- otherwise clean GaAs(001)-c(4×4)β, reaction CH3* → CH3(g) (desorption of a radical) at a surface As atom, a neighbouring As bears nothing, the dimer is the middle one of its block, 1.28 nm² cell: r2SCAN+rVV10 (remark: not checked against measurements) desorption energy 1.17 eV
- otherwise H-terminated 4H-SiC(000-1) with bilayer steps, reaction CH3* → CH3(g) (desorption of a radical) at a surface Si atom at a step's edge, neighbouring Si atom carrying H, lateral cell area 2.62 nm²: rev-vdW-DF2//r2SCAN+rVV10 (remark: not checked against measurements) desorption energy 3.65 eV
- H-covered GaN(000-1), reaction H* → H(g) (desorption of a radical) at a surface N atom, H on three top atoms in four, 1.05 nm² cell: HSE06-D3(BJ)//r2SCAN+rVV10 (remark: not checked against measurements) desorption energy 4.85 eV